First-principles data

[DFT (r2SCAN)] triclinic MoZrO4 in P-1, #2: density = 6.06 g/cm^3, cohesive energy = 6.58 eV atom⁻¹
[DFT (r2SCAN)] Hf3Te4 in C2/m: density = 9.28 g/cm^3, E_hull (compound itself excluded from the hull) = 36 meV/atom, cohesive energy = 4.88 eV atom⁻¹, electronic DOS g(EF) = 0.41 per eV per atom
[rev-vdW-DF2] Ge2Te3 in P-31m: density = 5.94 g/cm^3, E_hull (compound itself excluded from the hull) = 54 meV/atom, electronic DOS g(EF) = 0.44 per eV per atom
[optB86b-vdW] trigonal GeAs4Te7 in P-3m1, #164: density = 6.33 g/cm^3, E_hull (compound itself excluded from the hull) = 1 meV/atom
[DFT (r2SCAN)] tetragonal SnZnK2Te4 in I-42m, #121: density = 4.75 g/cm^3, E_hull (compound itself excluded from the hull) = -3 meV/atom, cohesive energy = 2.72 eV atom⁻¹
[DFT (r2SCAN)] rhombohedral Al2Mo3Nb3 in R32, #155: density = 7.94 g/cm^3, E_hull (compound itself excluded from the hull) = 30 meV/atom, cohesive energy = 5.66 eV atom⁻¹, electronic DOS g(EF) = 0.94 per eV per atom
[DFT (r2SCAN)] rhombohedral Mg7Ca2 in R-3m, #166: density = 1.70 g/cm^3, E_hull (compound itself excluded from the hull) = 28 meV/atom, cohesive energy = 1.85 eV atom⁻¹, electronic DOS g(EF) = 0.52 per eV per atom
[DFT (r2SCAN)] monoclinic Ti4Ca4O11 in Pm, #6: density = 3.90 g/cm^3, E_hull (compound itself excluded from the hull) = 56 meV/atom, cohesive energy = 6.37 eV atom⁻¹, electronic DOS g(EF) = 0.22 per eV per atom
[r²SCAN+U] triclinic CrNa4O5 in P-1, #2: density = 2.34 g/cm^3, E_hull (compound itself excluded from the hull) = 29 meV/atom
[DFT (r2SCAN)] antiperovskite PbCa3O in Pm-3m, #221: density = 5.04 g/cm^3, cohesive energy = 4.15 eV atom⁻¹
[DFT (r2SCAN)] monoclinic Hg2Na2Se3 in C2/c, #15: density = 5.99 g/cm^3, E_hull (compound itself excluded from the hull) = 34 meV/atom, cohesive energy = 2.22 eV atom⁻¹
[DFT (r2SCAN)] BaPd2PbAs in I4/mmm: density = 8.99 g/cm^3, E_hull (compound itself excluded from the hull) = 20 meV/atom, cohesive energy = 3.92 eV atom⁻¹, electronic DOS g(EF) = 0.37 per eV per atom